When a neutral Ti vacancy in O3-NaTiS2 (R-3m) (28-atom cell) is calculated with DFT-PBEsol, the density of states within about 0.4 eV of the Fermi level is 0.367 states/eV per atom.
When Ti2NbGe (P2_1/m, monoclinic) is calculated with DFT-PBEsol, the volume is 16 Å³/atom.
We ran hybrid DFT (HSE06) on Y2Pt3Pd3 (Pmmm) and found that its density of states within about 0.4 eV of the Fermi level is 0.425 states/eV per atom.
We ran hybrid DFT (HSE06) on magnesium-site cadmium (Cd_{Mg}) in MgNbGa2 (P4/mmm, tetragonal) (1 in 8) and found that its substitution energy is 0.6 eV.
When LaAg2Si2 (100) (I4/mmm, tetragonal) (6.4 Å film) is calculated with PET-OMat-S (machine-learned potential), the surface energy is 1.2 J/m2.
We ran DFT (r2SCAN) on a neutral gold-site vacancy (V_{Au}) in HfNiAuAl (P-3m1, trigonal) (32-atom cell) and found that its density of states within about 0.4 eV of the Fermi level is 0.439 states/eV per atom.
When Rb3NbSe3Te (Cmc2_1, orthorhombic) is calculated with DFT (LDA) (remark: doubtful: it includes the strain energy of another functional's geometry), the formation energy is -1.1 eV/atom.
We ran r2SCAN+D3(BJ) on Mg2CdZnO4 (P3m1, trigonal) and found that its mean electron effective mass is 0.30 m_e.
We ran rev-vdW-DF2 on selenium-site antimony (Sb_{Se}) (site 4 of 4) in 4H-niobium diselenide (P-6m2, hexagonal) (1 in 24) and found that its substitution energy is 1.8 eV.
When Ga substituting for Zn in Pd9CuZn2 (P4/mmm) (1 in 8) is calculated with r2SCAN+SOC, the density of states within about 0.4 eV of the Fermi level is 0.802 states/eV per atom.
When TiNb2As (P1) is calculated with mBEEF, the density of states within about 0.4 eV of the Fermi level is 0.774 states/eV per atom.
When neutral copper at an interstitial site (Cu_{i}) in SnGe7Se7Te (Pm, monoclinic) (32-atom cell) is calculated with hybrid DFT (HSE06), the calculated widest gap near the Fermi level is 0.951 eV and the calculated gap between filled and empty levels is 0.000 eV.
When CoNiInSb (100) (P2_1, monoclinic) (4.9 Å film) is calculated with HSE12s, the density of states within about 0.2 eV of the Fermi level is 0.381 states/eV per atom, the spin polarisation near the Fermi level is 35.14 % and the largest spin moment on one atom is 2.121 μB.
When the (11-20) surface of Mg2Zn3S4Te (R3m) (7.9 Å film) is calculated with hybrid DFT (HSE06), the calculated band gap is 3.0 eV.
When a (001) film of PdAu2Cu2Zn2 (about 12 Å thick (on the ordered crystal's own axes), with Ag for the outermost Au) is calculated with DFT-PBEsol (remark: doubtful), the density of states within about 0.2 eV of the Fermi level is 0.289 states/eV per atom.
We ran DFT-PBEsol on MgTaRuIr (F-43m, cubic) and found that its longitudinal speed of sound in a polycrystal is 5.375 km/s, its transverse speed of sound in a polycrystal is 3.005 km/s and its elastic Debye temperature is 404.1 K.
When nitrogen-site fluorine (F_{N}) in copper(I) tetracyanoborate (CuBC4N4) (P-43m, cubic) (1 in 16) is calculated with DFT (r2SCAN) (remark: doubtful), the calculated widest gap near the Fermi level is 1.661 eV.
When a neutral indium-site vacancy (V_{In}) (site 2 of 5) in MgIn12Sn3 (P4/mmm, tetragonal) (32-atom cell) is calculated with DFT (r2SCAN), the largest shift of a host atom is 0.180 Å.
When a sheet of Zr2Sn3S5Se5 (Cm, monoclinic) (1 layer) is calculated with DFT (r2SCAN) (remark: doubtful: it includes the strain energy of another functional's geometry), the formation energy is -0.9 eV/atom.
We ran DFT (r2SCAN) on B substituting for Si in Ca2GeSiN4 (I-4) (1 in 4) and found that its net spin moment of the cell is 1 μB and its largest spin moment on one atom is 0.126 μB.
When Sc6CuTe2 (P-62m, hexagonal) is calculated with LAK (remark: doubtful: it includes the strain energy of another functional's geometry), the formation energy is -0.6 eV/atom.
When CrNi5 (10-10) (P-62m, hexagonal) (3.7 Å film) is calculated with DFT (r2SCAN), the net magnetic moment is 1.2 μB/atom.
When yttrium-site titanium (Ti_{Y}) in Y2ScGa9 (P4/mmm, tetragonal) (1 in 4) is calculated with DFT (r2SCAN) (remark: doubtful), the substitution energy is 1.1 eV.
When tin-site cadmium (Cd_{Sn}) in Sr2Pt4Ga3Sn (P-4m2, tetragonal) (1 in 4) is calculated with HSEsol, the density of states within about 0.4 eV of the Fermi level is 0.407 states/eV per atom.
When neutral antisite strontium on the aluminum sublattice (Sr_{Al}) in strontium thioaluminate (SrAl2S4) (Cccm, orthorhombic) (28-atom cell) is calculated with DFT (r2SCAN) (remark: doubtful), the net spin moment of the cell is 0.500 μB and the largest spin moment on one atom is 0.169 μB.
When a neutral tellurium-site vacancy (V_{Te}) in NiTeS2 (R-3m, rhombohedral) (28-atom cell) is calculated with hybrid DFT (HSE06), the density of states within about 0.4 eV of the Fermi level is 0.455 states/eV per atom.
When palladium-site platinum (Pt_{Pd}) (13-fold site) in La2Rh2Pd4B (P4/mmm, tetragonal) (1 in 16) is calculated with hybrid DFT (HSE06), the substitution energy is -0.1 eV.
We ran SevenNet-0 (machine-learned potential) on NbMoCo4 (10-10) (P-3m1, trigonal) (8.1 Å film) and found that its surface energy is 2.2 J/m2.
When selenium-site arsenic (As_{Se}) (site 4 of 4) in TaW3S4Se4 (Cm, monoclinic) (1 in 8) is calculated with vdW-DF-C09 (remark: doubtful: it includes the strain energy of another functional's geometry), the substitution energy is 1.7 eV.
When Sm2CN2O2 (P-3m1, trigonal) is calculated with MACE-MPA-0 (machine-learned potential), the formation energy is -2.3 eV/atom.
When In2PBi (I-42d, tetragonal) is calculated with hybrid DFT (HSE06) (remark: doubtful: the k-points may have missed a band edge, or a crossing of bands), the calculated gap between filled and empty levels is 0.021 eV.
When neutral interstitial germanium (Ge_{i}) in GeAl2O4 (Ama2, orthorhombic) (42-atom cell) is calculated with hybrid DFT (HSE06), the largest shift of a host atom is 0.730 Å.